Calculated properties

formula	symmetry	case	theory	remark	result
β-Si3N4	-	B_{Si}-H_{i} associate, overall spin moment 1 μB when the defect charge is -1, 0 μB when it is -2, metastable arrangement when it is -2	DD-r²SCAN	one charge is never the lowest (negative U); it has rearranged away from the named sites; the pair isn't bound at some charges	mass-weighted displacement ΔQ between the charge states (-1/-2) 2.92 amu^½ Å; largest displacement of an atom between the charge states (-1/-2) 0.84 Å
4H-SiC	No. 186	Ti_{i} center, total magnetic moment 1 μB for q = +3 and 2 μB for q = +2	HSE06	-	mass-weighted displacement ΔQ between the charge states (+3/+2) 1.09 amu^½ Å; largest displacement of an atom between the charge states (+3/+2) 0.12 Å
α-quartz SiO2	-	Si_{i} center, overall spin moment 0 μB when the defect charge is +4, 1 μB when it is +3, metastable arrangement when it is +3	DD-r²SCAN	one charge is never the lowest (negative U); an unsure charge correction	mass-weighted displacement ΔQ between the charge states (+4/+3) 7.81 amu^½ Å; largest displacement of an atom between the charge states (+4/+3) 0.69 Å
monoclinic HfO2	-	Ni_{Hf} center, total magnetic moment 1 μB for q = -1 and 2 μB for q = -2	HSE06	the spin is unsure	mass-weighted displacement ΔQ between the charge states (-1/-2) 2.26 amu^½ Å; largest displacement of an atom between the charge states (-1/-2) 0.25 Å
Si-I	-	Y_{i} center, total magnetic moment 1 μB for q = +2 and 2 μB for q = +1	r²SCAN	the spin is unsure	mass-weighted displacement ΔQ between the charge states (+2/+1) 0.85 amu^½ Å; largest displacement of an atom between the charge states (+2/+1) 0.06 Å
m-ZrO2	-	Te_{O} center, on O bonded to 4 Zr at 2.21 Å on average, magnetization 0 μB per cell at charge +6 and 1 μB per cell at charge +5	r²SCAN	it has rearranged away from the named sites; one charge is never the lowest (negative U); an unsure charge correction	mass-weighted displacement ΔQ between the charge states (+6/+5) 6.04 amu^½ Å; largest displacement of an atom between the charge states (+6/+5) 0.95 Å
zinc-blende GaAs	No. 216	Ni_{i} center, overall spin moment 1 μB when the defect charge is +1, 0 μB when it is 0, metastable arrangement when it is 0	r²SCAN	one charge would lose its carrier to a band	mass-weighted displacement ΔQ between the charge states (+1/0) 10.99 amu^½ Å; largest displacement of an atom between the charge states (+1/0) 1.38 Å
wurtzite GaN	P63mc	interstitial Pt, net spin 0 μB at charge +2 and 1 μB at charge +1	r²SCAN	-	mass-weighted displacement ΔQ between the charge states (+2/+1) 9.59 amu^½ Å; largest displacement of an atom between the charge states (+2/+1) 0.50 Å
beta-Ga2O3	No. 12	Te_{O} center, on O bonded to 3 Ga at 1.91 Å on average, magnetization 0 μB per cell at charge +4 and 1 μB per cell at charge +3	HISS	the same atoms are lower as another defect; one charge is never the lowest (negative U); an unsure charge correction	mass-weighted displacement ΔQ between the charge states (+4/+3) 6.60 amu^½ Å; largest displacement of an atom between the charge states (+4/+3) 0.86 Å
zinc-blende SiGe	F-43m	vacancy of Ge, an ordered alloy, net spin 2 μB at charge -2 and 1 μB at charge -3	DD-r²SCAN	the same atoms are lower as another defect; the spin is unsure; it has rearranged away from the named sites	mass-weighted displacement ΔQ between the charge states (-2/-3) 11.81 amu^½ Å; largest displacement of an atom between the charge states (-2/-3) 1.86 Å
cubic BN	-	O_{N} center, total magnetic moment 1 μB for q = 0 and 0 μB for q = -1	DD-r²SCAN	one charge is never the lowest (negative U)	mass-weighted displacement ΔQ between the charge states (0/-1) 2.04 amu^½ Å; largest displacement of an atom between the charge states (0/-1) 0.54 Å
ZnGaInO4	No. 10	Se_{O} center, cation-ordered structure, O site coordinated by 2 Ga + 2 Zn (mean distance 2.03 Å), total magnetic moment 0 μB for q = +2 and 1 μB for q = +1	r²SCAN	one charge is never the lowest (negative U)	mass-weighted displacement ΔQ between the charge states (+2/+1) 11.78 amu^½ Å; largest displacement of an atom between the charge states (+2/+1) 0.78 Å
bixbyite In2O3	No. 206	Fe_{In} center, In site in a shell of 6 O, mean radius 2.18 Å, charge states +2 and +1 with net moments of 3 μB and 4 μB respectively, the +1 state being metastable	DD-r²SCAN	-	mass-weighted displacement ΔQ between the charge states (+2/+1) 2.26 amu^½ Å; largest displacement of an atom between the charge states (+2/+1) 0.24 Å
wurtzite AlN	No. 186	H_{i} center, overall spin moment 0 μB when the defect charge is +1, 1 μB when it is 0, metastable arrangement when it is +1	DD-r²SCAN	one charge is never the lowest (negative U)	mass-weighted displacement ΔQ between the charge states (+1/0) 1.92 amu^½ Å; largest displacement of an atom between the charge states (+1/0) 1.01 Å